First-principles data

r²SCAN+rVV10 with HSE06 band edges predicts that the PbO/GaGeTe vdW heterojunction (remark: this method failed a lab check: barrier for holes) has a hole barrier from the bottom layer into the top layer of 0.0848 eV.
r²SCAN+rVV10 with HSE06 band edges predicts that NbP(001) [I4₁md]/GeSe(100) [Pnma] (remark: this method failed a lab check: a barrier's change between two metals on one substrate) has a Φ_Bn of 0.133 eV and a Φ_Bp of 1.20 eV.
r²SCAN+rVV10 gives Im-3m Li(100) on P-3m1 PdTe2(0001) a separation work of 1.88 J m⁻², a shortest nearest-neighbor distance across the interface of 2.47 Å and a contact potential difference V_CPD of -1.81 eV.
r²SCAN+rVV10 gives Im-3m W(110) on Fm-3m Cu(111), fit 3 a separation work of 4.20 J m⁻², a shortest nearest-neighbor distance across the interface of 2.49 Å and a contact potential difference V_CPD of 0.246 eV.
r²SCAN+rVV10 with HSE06 band edges predicts that ZnAl₂S₄(110) [Fd3̄m] on top of HfO₂(110) [Fm3̄m] has a hole barrier from the film into the substrate of 1.26 eV and an electron barrier from the substrate into the film of -0.760 eV.
DFT (r2SCAN) gives a stack with a mixed oxide of yttrium (75%) and beryllium (25%) between amorphous SiO₂ and amorphous HfO₂ (remark: a learned potential made the glass) a ΔV_th of -0.299 V, an added stack thickness Δt of 2.18 Å and a formation energy E_f per cation (crystalline oxide reference) of 0.053 eV.
r²SCAN+rVV10 predicts that Na(110) [Im3̄m] on Nb₂Se₃(101̄) [P2₁/m] has a separation work of 0.998 J m⁻², a shortest nearest-neighbor distance across the interface of 2.81 Å and a contact potential difference V_CPD of -1.96 eV.
HSE06 + spin-orbit coupling predicts that the GaAs/Al₀.₃₁₂₅Ga₀.₆₈₇₅As₀.₈₇₅Sb₀.₁₂₅ heterojunction, pseudomorphic on GaAs(001) has an electron barrier from the first layer into the second layer of 0.228 eV, a hole barrier from the first layer into the second layer of -0.0539 eV, a calculated E_g(first layer) of 1.30 eV and a calculated E_g(second layer) of 1.48 eV.
HSE06 + spin-orbit coupling gives the InP/In₀.₀₆₂₅Al₀.₇₅Ga₀.₁₈₇₅As heterojunction, pseudomorphic on InP(110) an electron barrier from the first layer into the second layer of 0.385 eV, a hole barrier from the first layer into the second layer of -0.206 eV, a calculated E_g(first layer) of 1.38 eV and a calculated E_g(second layer) of 1.56 eV.
DFT (r2SCAN) predicts that Mg1 Ni1 Si2 in P2₁/m has a K_0 of 114 GPa.
r²SCAN+rVV10 predicts that Ta(110) [Im3̄m] on LaGaO₃(001) [Pnma], fit 2 (remark: this method failed a lab check: work of separation) has a separation work of 2.87 J m⁻².
r²SCAN+rVV10 with HSE06 band edges predicts that the Fe(110)/SrO-terminated cubic perovskite-type SrTiO₃(001) interface has a Φ_Bn of 0.288 eV.
HSE06 with r²SCAN's spin-orbit shift gives the PtSeTe/WSSe vdW heterojunction a calculated E_g(bottom layer) of 1.90 eV and a calculated E_g(top layer) of 1.13 eV.
r²SCAN+rVV10 with HSE06 band edges predicts that Fm-3m Al(111) on Pm-3m K3AuO(110) (remark: this method failed a lab check: a barrier's change between two metals on one substrate) has a Φ_Bn of 0.850 eV and a Φ_Bp of 0.558 eV.
DFT (r2SCAN) predicts that Ge1 O6 Te2 in P2₁/c has a r²SCAN adhesion energy per unit area on silver (001) of 0.42 J m⁻², a specific interfacial energy in contact with silver (001) using the r2SCAN functional of 1.27 J m⁻² and a wetting ratio with the silver (001) surface calculated using the r²SCAN meta-GGA of 0.21.
r²SCAN+rVV10 predicts that CuZn(110) on Sr2TiO4(001) (K2NiF4 structure) (remark: this method failed a lab check: a work of adhesion's change between two substrates) has an ideal work of separation (W_sep) of 0.890 J m⁻².
r²SCAN+rVV10 gives CuI(110) [F4̄3m] on InP(110) [F4̄3m] a separation work of 1.08 J m⁻², a shortest nearest-neighbor distance across the interface of 2.19 Å and an interface dipole potential of -0.0701 eV.
r²SCAN+rVV10 gives Fe(110) [Im3̄m] on SrZrO₃(110) [Pm3̄m] a shortest nearest-neighbor distance across the interface of 2.08 Å and an interface dipole potential of 1.79 eV.
r²SCAN+rVV10 gives Ir₂P(100) [Fm3̄m] on Sr₃Ti₂O₇(001) [I4/mmm] (remark: this method failed a lab check: work of separation) a separation work of 1.94 J m⁻².
DFT (r2SCAN) gives a BeSn electrode on HfO₂ (remark: a learned potential made the glass; this method failed a lab check: effective work function on HfO₂) an effective gate work function φ_m,eff of 3.67 eV.
r²SCAN+rVV10 with HSE06 band edges predicts that Ca₂Ga₂O₅(010) [Ima2] on top of ZnS(110) [F4̄3m] has a hole barrier from the film into the substrate of -1.14 eV and an electron barrier from the substrate into the film of -0.538 eV.
r²SCAN+rVV10 predicts that CoAl₂O₄(100) [Fd3̄m] on GaAs(100) [F4̄3m], fit 2 has a separation work of 1.76 J m⁻², a shortest nearest-neighbor distance across the interface of 1.92 Å and an interface dipole potential of 1.13 eV.
r²SCAN+rVV10 gives Pt(100) [Fm3̄m] on CaTiO₃(010) [Pnma] a shortest nearest-neighbor distance across the interface of 2.05 Å and an interface dipole potential of 0.978 eV.
r²SCAN+rVV10 predicts that La₂O₃(0001) [P3̄m1] on La₃TaO₇(110) [Cmcm] has a separation work of 1.20 J m⁻², a shortest nearest-neighbor distance across the interface of 2.24 Å and an interface dipole potential of 1.29 eV.